First-principles data

formula  case  theory  remark  initial-state contribution to the O 1s binding energy shift from the average over O atoms in the defect-free film [eV]  initial-state O 1s core-level binding energy shift relative to the same atom in the defect-free structure [eV]
amorphous InGaZnO4  O atom (bonded to 2 In and 1 Zn; 3.52 Å from the defect) at an O vacancy (charge +2; the missing O was bonded to 2 In, 1 Ga and 1 Zn; nearest metals Ga at 2.2 Å, Zn at 2.4 Å, In at 2.4 Å, In at 3.0 Å and Zn at 3.4 Å)  r²SCAN  not checked against measurements; a learned potential made the glass; without the cell's charged background, about 0.2 eV higher per unit of positive charge; with the core hole its sign may differ  -0.32  0.08